Simulation summary

Q: What does r²SCAN+D3(BJ)+SOC give for Pt substituting for Sn in D019 Ti3Sn (P63/mmc) (1 in 6)?
A: The substitution energy is -0.35 eV.

Q: What does r2SCAN meta-GGA give for P_O in cubic IrO2 (Pa-3) (1-in-16 replacement)?
A: The lattice parameter a is 4.947 Å, the average nearest-neighbor distance at the 3-coordinate dopant site is 2.045 Å and the relative change in volume per atom is 3.922 %.

Q: What does PET-OMat-S (machine-learned potential) give for hexagonal GePd3Si2Y3 (P-62m)?
A: The B0 is 103 GPa.

Q: What does SOGGA11 give for orthorhombic FeMnNi3Pd3 (Pmmm)?
A: The net magnetization is 1.16 μB/atom.